First-principles data

ωB97X-D3(BJ) run on saddle point for the gas-phase MoO2Br2 + N2H4 → MoO2(NH2NH)Br + HBr protonolysis reaction, singlet pathway, elementary step 2 of 2 finished: absolute value of the imaginary frequency = 562 1/cm, Σq_Hirshfeld (atoms of reactant 1) = -0.31 e
PBEsol on HSE06 geometries run on diamond cubic Si (Fd-3m, no. 227), Cd(Si) defect, charge +1, spin 3/2, about Td symmetry, nucleus: Si with 4 Si at 2.33 to 2.36 Å, 3.89 Å from the atom with the most spin, mean of 12 alike (remark: the isotropic part lacks core polarization) finished: ²⁹Si isotropic hyperfine coupling constant = 0.09 MHz, anisotropic ²⁹Si hyperfine constant b (A∥ = a + 2b) = -1.02 MHz
r²SCAN + a Boltzmann size-effect model run on Ta3AlC2 (P63/mmc), (10-10) top surface, current in that plane and perpendicular to [-12-10], single crystal with fully diffuse surfaces (remark: not checked against measurements; its bulk resistivity comes from a calculation that missed its lab check) finished: thin-film resistivity at 295 K and 5 nm thickness = 115 μΩ·cm, thin-film resistivity at 295 K and 10 nm thickness = 78.7 μΩ·cm, thin-film resistivity at 295 K and 20 nm thickness = 57.8 μΩ·cm
scalar-relativistic r²SCAN run on free pair of neutral zinc and selenium atoms, lowest electronic state found, unrestricted calculation finished: twice the total spin projection (2S_z) at 2 Å = 0.00, twice the total spin projection (2S_z) at 2.2 Å = 0.00
r²SCAN+rVV10 run on SiMe2(NMe2)2 adsorbed on bare RuO2(110), adsorbed without dissociation, 0.85/nm² (remark: this method missed its lab check; the slab's magnetism is unchecked; the slab's magnetism is probably much exaggerated; at best metastable, as a reacted form is lower in r2SCAN+rVV10) finished: adsorption energy (negative if bound) = -2.27 eV
PBE0-D3(BJ) run on the gas-phase reaction Hf(CH2tBu)Cl3 → HfCl3 + CH2tBu finished: Hf-C bond length to the leaving ligand in the reactant = 2.167 angstrom, total Mayer-Wiberg bond order to the leaving ligand = 0.90, relaxed force constant of the dissociating bond = 203 N/m, atoms-in-molecules (AIM) charge on the leaving ligand in the reactant = -0.47 e, De to unrelaxed fragments = 366 kJ mol⁻¹
DFT-PBEsol run on β-Ga2O3, migration of the S(O)–V(O) pair, path: the lowest for long-range travel along one line, charge +2 (remark: not checked against measurements) finished: lowest principal value of the migration dipole tensor, P_saddle − ⟨P_ground⟩ with the ground state averaged over its orientations (positive when it dilates the lattice) = -16.5 eV, ΔP2 (ΔP1 ≤ ΔP2 ≤ ΔP3), principal values of the saddle-point elastic dipole minus the orientation-averaged ground-state dipole, positive = expansive = 0.5 eV, highest principal value of the activation elastic dipole tensor (saddle point minus orientation-averaged ground state, positive for expansion) = 3.4 eV
r²SCAN+rVV10 run on single copper adatom on copper (100) with gallium on a quarter of the top-layer lattice sites (remark: the added element's arrangement is assumed) finished: distance to the closest Ga atom at the energetically most favorable site = 2.38 angstrom, vertical adatom height in the most favourable adsorption site, referenced to the clean surface's outermost atom = 1.47 angstrom, Bader charge in the most favourable adsorption site = -0.05 e, size of the adatom's Hirshfeld spin moment at its lowest-energy binding site = 0.00 Bohr magnetons
B2GP-PLYP-D3(BJ)//ωB97X-D3(BJ) run on O atom loss from gaseous OsO2F to form OsOF (remark: not checked against measurements) finished: bond dissociation energy D_0 = 6.27 eV
scalar-relativistic CCSD(T) run on an isolated pair of neutral H and Al atoms, lowest electronic state found, relative to the separate atoms (remark: not checked against measurements) finished: two-body interaction energy at 0.6 Å separation = 32.93 eV, two-body interaction energy at 0.7 Å separation = 20.63 eV, two-body interaction energy at 0.8 Å separation = 12.26 eV, two-body interaction energy at 0.9 Å separation = 6.613 eV, two-body interaction energy at 1 Å separation = 2.859 eV, two-body interaction energy at 1.1 Å separation = 0.398 eV
RPBE//rev-vdW-DF2 run on dissociation step *CH3NH → *CH3 + *NH on the (111) facet of Ni finished: reaction barrier measured from the adsorbed reactant = 1.30 eV
scalar-relativistic LDA run on an isolated pair of neutral Ti and Mn atoms, lowest electronic state found, relative to the separate atoms (remark: not checked against measurements) finished: two-body interaction energy at 1.8 Å separation = -4.327 eV
DFT-r2SCAN run on substitutional N on the O site in amorphous In-Ga-O (In:Ga = 1:1), in place of an O atom that was bonded to Ga at 1.90 and 1.92 Å and In at 2.24 Å, Fermi level at the bottom of the conduction band, with 1/2 N2 and 1/2 O2 as references (remark: a learned potential made the glass; not checked against measurements, and a related check on crystals missed; one site in one model; may include the glass's own relaxation) finished: ΔEf (charge -1) = 3.62 eV
r²SCAN+rVV10 run on α-cristobalite SiO2(101) surface with 4.9 single silanol groups per nm², band of the bend of OH bonded to Si (2 modes per cell) at the reacting site after the step O-MoCl4* + H2O → O-MoCl3(OH)* + HCl (earlier: MoCl5 binds at O-H and loses Cl as HCl), 1.6 nm² per periodic cell (remark: such values missed their lab check in r2SCAN+rVV10; the product may have lower forms) finished: harmonic vibrational frequency (intensity-weighted average) = 1007 1/cm
harmonic transition-state theory on rev-vdW-DF2 run on reaction Co(EtCp)* → Co* + (EtCp)* on Al/Co-terminated CoAl(110) (remark: this method missed its lab check on barriers; the program warned about an electronic state; DFT didn't follow the whole path) finished: log10 of the backward rate constant in site⁻¹ s⁻¹ at 300 °C and unit coverages = 6.5
optB86b-vdW run on a 5-layer stack of WS2 in AbA BcB CaC AcA BaB stacking, sites lettered from the bottom, anions in capitals (remark: not checked against measurements) finished: Ev vs. top-surface vacuum level = -5.294 eV, conduction band edge with respect to the vacuum level above the slab = -4.194 eV
ωB97M-V//ωB97X-D3(BJ) run on gaseous As(NH2)2, name: diamidoarsenic (remark: not checked against measurements) finished: VIE = 6.97 eV, AIE = 6.32 eV, EA_adiab = 0.62 eV, VDE of the anion = 0.94 eV
PBE0-D3(BJ)//ωB97X-D3(BJ) run on fragmentation of gaseous AlCl(OH) into AlCl and OH⁻ upon electron capture (remark: not checked against measurements) finished: Eth (thermochemical, 0 K) = 1.82 eV
DFT-r2SCAN run on SiO2/Si(001) (model 2), Si dangling bond (backed by three Si, a model of the Pb1 centre) near the interface, 1.1 Å into the Si from interface 2, total charge 0, reaction: Si• + H2 → Si-H + H (remark: one path at one site in one model; the released atom ends up bonded, not free; only H's modes are counted; the same calculation in HSE06 missed its lab check) finished: forward-barrier shift from zero-point motion with hydrogen = -0.100 eV, zero-point energy correction to the forward activation energy, with deuterium = -0.071 eV, ΔZPE of the reverse barrier with hydrogen = -0.118 eV, zero-point energy correction to the reverse barrier for deuterium = -0.083 eV, ZPE correction to ΔE_rxn with ordinary hydrogen (protium) = 0.017 eV, ZPE(final state) − ZPE(initial state), D isotope = 0.012 eV
transition-state theory on HSE06-D3(BJ)//r²SCAN+rVV10 run on dimerized (100) face of Si0.5Ge0.5 (2×1 reconstruction, every dimer atom singly H-terminated), PCl3 adsorbed, in-plane cell area 1.22 nm² (remark: not checked against measurements; one random arrangement of the alloy) finished: log10 of the molecular desorption rate constant in s⁻¹ at 150 °C = 11.3, log10 of the molecular desorption rate constant in s⁻¹ at 250 °C = 12.2, log10 of the molecular desorption rate constant in s⁻¹ at 350 °C = 12.7, log10 of the molecular desorption rate constant in s⁻¹ at 450 °C = 13.1
rev-vdW-DF2//r²SCAN+rVV10 run on initially bare GaAs(110), after adsorbing 8.9 Cl per nm², reaction 1/2 Cl2(g) → Cl(surface), 1.35 nm² cell (remark: r2SCAN+rVV10 missed its lab check on metals; a rebuilt layer, which a real surface needn't reach) finished: mean energy of reaction for building up this coverage from zero = -1.64 eV, average reaction energy from 5.9 per nm² to this coverage = -1.26 eV
CCSD(T) with measured sublimation enthalpies and rev-vdW-DF2's formation energy of the solid run on reaction Rh(CH2CHCH2)(CO)2(g) + Al(CH3)3(g) + 4/3 H2(g) → RhAl(s) + 11/9 CH3CHCH2(g) + 2 CO(g) + 7/3 CH4(g) finished: enthalpy of reaction at 298 K = -3.38 eV
r²SCAN+rVV10 run on 3-layer stack of GaSe in AbbA BccB CbbC stacking, site order: bottom to top, uppercase = anion (remark: not checked against measurements) finished: share of the CBM partial charge density in layer 2 from the bottom = 41 %, share of the CBM partial charge density in layer 3 from the bottom = 28 %
r²SCAN-D4/SMD//B3LYP-D4 with no outer waters run on the aqueous conversion of [Zn(C2H3O3)(H2O)4]⁺ (octahedral, singlet, ligand bound by 1 alcohol OH and 1 carboxyl O, protonated at coordinated alcohol O) to [Zn(C2H3O3)(H2O)5]⁺ (octahedral, singlet, ligand bound by 1 carboxyl O, protonated at alcohol O), balanced by liquid water; ligand, in any protonation state: glycolate (remark: not checked against measurements) finished: ΔG⦵ at 25 °C = 0.0 kJ mol⁻¹
r²SCAN+rVV10 run on SiH3(NiPr2) adsorbed on bare θ-TaN(0001), ending in Ta, coverage 1.12 per nm², intact (remark: the surface is metastable, as it has a lower form; at best metastable, as a reacted form is lower in r2SCAN+rVV10) finished: d_min(Si_ads-Ta_surf) = 2.58 angstrom, d_min(N_ads-Ta_surf) = 2.37 angstrom, d_min(H_ads-Ta_surf) = 1.86 angstrom, largest change in silicon-hydrogen bond length on adsorption = 0.227 angstrom, largest change in silicon-nitrogen bond length on adsorption = 0.166 angstrom, largest change in carbon-nitrogen bond length on adsorption = 0.050 angstrom
ωB97X-D3(BJ) run on transition state of the gas-phase ligand exchange Ru(Me-amd)2(CO)2 + Al(CH3)3 → Ru(Me-amd)(CH3)(CO)2 + Al(Me-amd)(CH3)2, singlet path, step 2 of 2; Me-amd: N,N'-dimethylacetamidinate finished: absolute value of the imaginary frequency = 102 1/cm, Σq_Hirshfeld (atoms of reactant 1) = 0.10 e
rev-vdW-DF2 run on clean Mo(110), ordered monolayer of the phosphonic acid C8H19O3P (R-PO(OH)2 → RPO3* + H2, R = octyl), grafting density 3.58 molecules/nm², 1 per simulation cell (remark: this kind of calculation missed its lab check) finished: coating thickness t (highest atom of the surface before coating to highest atom of the monolayer, H ignored) = 9.6 angstrom
r²SCAN+rVV10 run on hydroxylated rutile SnO2 (110) surface with terminal and bridging OH densities of 4.7 and 4.7 nm⁻² respectively, reaction O-H* + ZnCl2 → O-ZnCl* + HCl (first ligand exchange), in-plane supercell area 1.29 nm² (remark: sensitive to the slab's thickness) finished: d(H–Cl) at the TS (bond formed) = 1.38 angstrom, d(Zn–O) at the TS (bond formed) = 2.03 angstrom, d(O–H) at the TS (bond cleaved) = 1.53 angstrom, d(Zn–Cl) at the TS (bond cleaved) = 2.49 angstrom, lower bound on ν_imag at the transition state = 186 1/cm
rev-vdW-DF2 + harmonic transition-state theory run on diffusion of subsurface C toward the Si-terminated TaSi2(10-12) surface, C coverage 1.0 nm⁻², lowest-energy subsurface site (depth ≤ 2.15 Å) → lowest-energy adsorption site (remark: not checked against measurements) finished: decadic logarithm of the 200 °C rate coefficient in s⁻¹ = 6.6, decadic logarithm of the 300 °C rate coefficient in s⁻¹ = 7.7, decadic logarithm of the 400 °C rate coefficient in s⁻¹ = 8.5
DFT-PBEsol run on α-Ge, N(Ge)-Si(Ge) pair, at the measured lattice, charge +1, C3v symmetry, local vibrational mode: the highest of 4, shared by the defect's N and Si finished: harmonic vibrational frequency (64-site supercell, single k-point) = 482 1/cm
r²SCAN-D4//ωB97X-D3(BJ) run on gas-phase ion-pair formation e⁻ + Ni(CO)3(SMe2) → Ni(CO)2(SMe2)⁻ + CO⁺ + e⁻ (remark: not checked against measurements; the double hybrid and the other functionals disagree) finished: Eth (thermochemical, 0 K) = 14.70 eV
DFT-r2SCAN run on amorphous mixed oxide of indium, gallium and zinc in the atomic proportions 3:2:1, O atom (bonded to 1 In, 1 Ga and 1 Zn; 3.28 Å from the defect) at interstitial H (charge -1; as H on metal; nearest metals In at 1.7 Å, In at 2.0 Å, Ga at 2.6 Å, Ga at 2.7 Å and Ga at 3.5 Å) (remark: such values missed their lab check; a learned potential made the glass; usually not the lowest form at this charge) finished: ¹⁷O QCC (C_Q) = 4.13 MHz, quadrupole asymmetry parameter η = 0.73